Relaxed structures from a DFT study of In on Zn's site next to N on O's site in ZnO (P63mc)

They can include metastable forms, forms that only their symmetry keeps from distorting, and reference structures, such as a clean host or a free molecule. Many lattices were held, and may come from another functional. Learned potentials proposed many of the starting structures, and made any amorphous part.

A supercell with the defect (1 In, 1 N, 69 O and 69 Zn atoms, charge +1, net moment 1 μB), relaxed in HSE06:
140
Lattice="0 11.2078 -5.2115 8.0885 -8.4059 -5.2115 -8.0885 -8.4059 -5.2115" pbc="T T T"
O 0.011 -9.344 -13.673
O 0.014 -3.739 -13.653
Zn -3.174 -1.92 -13.067
Zn 0.004 -7.486 -13.023
Zn -1.591 -4.695 -13.033
Zn 1.626 -4.665 -13.005
Zn 0.027 -1.876 -13.021
Zn 3.235 -1.87 -13.009
O 0.009 -13.077 -11.058
O -1.603 -10.278 -11.058
O 1.623 -10.281 -11.056
O -3.236 -7.456 -11.059
O -1.612 -4.665 -11.057
O -3.234 -1.864 -11.083
O -1.632 0.934 -11.06
O 0 -7.476 -11.05
O 3.235 -7.478 -11.046
O 1.624 -4.667 -11.029
O 0.005 -1.861 -11.043
O 3.236 -1.87 -11.027
O 1.615 0.928 -11.044
O 4.855 0.928 -11.044
O -4.854 0.955 -10.993
Zn -0.001 -14.937 -10.418
Zn -1.598 -12.143 -10.428
Zn 1.624 -12.145 -10.42
Zn 0.018 -9.341 -10.427
Zn -1.609 -6.529 -10.433
Zn 1.619 -6.542 -10.427
Zn -3.232 -3.738 -10.441
Zn 0 -3.731 -10.426
Zn 3.235 -3.732 -10.391
Zn -4.851 -0.972 -10.408
Zn -1.618 -0.936 -10.431
Zn 1.621 -0.934 -10.403
Zn 4.851 -0.935 -10.404
Zn -6.51 1.899 -10.375
Zn -3.198 1.899 -10.375
Zn -0.002 1.861 -10.428
Zn 3.235 1.865 -10.43
Zn 6.471 1.863 -10.428
O -1.581 -12.14 -8.45
O -3.161 -9.275 -8.468
O 0.023 -9.334 -8.451
O -4.854 -6.535 -8.451
O -1.598 -6.515 -8.456
O -6.47 -3.729 -8.468
O -3.24 -3.732 -8.463
O -4.854 -0.935 -8.451
O -1.629 -0.936 -8.455
O 6.485 1.85 -8.453
O -0.015 1.85 -8.453
O 3.235 1.867 -8.453
O 1.591 4.619 -8.462
O 4.88 4.623 -8.456
O 1.629 -12.142 -8.443
O 3.235 -9.339 -8.444
O 1.619 -6.54 -8.448
O 4.849 -6.536 -8.444
O -0.004 -3.726 -8.447
O 3.233 -3.73 -8.396
O 6.469 -3.728 -8.444
O 1.624 -0.936 -8.414
O 4.846 -0.937 -8.414
O -6.47 1.871 -8.421
O -3.237 1.872 -8.42
O -4.854 4.672 -8.436
O -1.632 4.667 -8.442
In -4.852 -10.265 -7.851
Zn 1.551 6.48 -7.875
Zn -1.553 -10.283 -7.817
Zn 1.631 -10.28 -7.812
Zn 4.838 -10.279 -7.812
Zn 0.004 -7.469 -7.824
Zn 3.235 -7.474 -7.824
Zn -3.209 -7.39 -7.807
Zn -4.856 -4.654 -7.828
Zn -1.622 -4.65 -7.824
Zn 1.596 -4.68 -7.842
Zn 4.869 -4.678 -7.834
Zn -6.469 -1.872 -7.816
Zn -3.239 -1.873 -7.817
Zn -0.013 -1.863 -7.83
Zn 3.235 -1.862 -7.79
Zn 6.484 -1.863 -7.83
Zn -4.853 0.928 -7.808
Zn -1.623 0.922 -7.809
Zn 1.616 0.949 -7.832
Zn 4.854 0.948 -7.832
Zn -3.245 3.742 -7.793
Zn -0.028 3.711 -7.822
Zn 3.237 3.736 -7.832
Zn -1.647 6.531 -7.811
O -4.856 -4.674 -5.852
O 3.235 3.745 -5.852
O 1.623 6.547 -5.892
O -6.467 -7.469 -5.841
O -3.243 -7.47 -5.841
O -0.02 -7.483 -5.847
O 3.235 -7.473 -5.845
O 6.485 -7.479 -5.845
O -1.634 -4.673 -5.846
O 1.586 -4.69 -5.847
O 4.867 -4.683 -5.835
O -3.243 -1.874 -5.844
O -0.017 -1.87 -5.845
O -1.62 0.933 -5.836
O 1.616 0.951 -5.848
O -3.243 3.74 -5.817
O -0.006 3.744 -5.846
O -1.621 6.544 -5.832
O 0.013 9.341 -5.849
O 3.233 -1.891 -5.744
Zn 3.222 -3.807 -5.345
Zn 1.573 -0.907 -5.268
Zn 4.896 -0.908 -5.269
Zn 1.604 -6.571 -5.225
Zn 4.862 -6.567 -5.217
Zn -4.855 -6.528 -5.199
Zn -1.621 -6.533 -5.207
Zn -3.248 -3.738 -5.209
Zn -0.028 -3.736 -5.222
Zn -4.854 -0.938 -5.209
Zn -1.638 -0.933 -5.216
Zn -3.239 1.866 -5.212
Zn -0.01 1.88 -5.221
Zn 3.235 1.883 -5.222
Zn -1.62 4.675 -5.213
Zn 1.615 4.673 -5.235
Zn 0.004 7.47 -5.226
O 1.544 -0.869 -3.255
N 3.24 -3.848 -3.223
O -3.249 -3.736 -3.232
O -0.038 -3.732 -3.243
O -1.643 -0.926 -3.239
O -0.022 1.893 -3.244
Zn -0.066 -1.875 -2.607
Zn -1.624 0.939 -2.611
Zn 1.589 1.016 -2.596
Zn 0.001 3.757 -2.613
